Calculated properties

Crystal & System & Method & Stretched Al-N bond length in the TS geometry (bond breaking) [Å] & Absolute value of the transition-state imaginary frequency, frozen slab [1/cm] & net Bader charge of the adsorbate at the transition state [e] & Zero-point energy contribution to the forward activation barrier [eV] \\
\hline
reaction Al(N(CH3)2)2(Me-amd)* → Al(N(CH3)2)(Me-amd)* + N(CH3)2* on Al-terminated θ-CuAl2(001) & Me-amd: N,N'-dimethylacetamidinate & rev-vdW-DF2 & 2.96 & 72 & -0.99 & 0.03 \\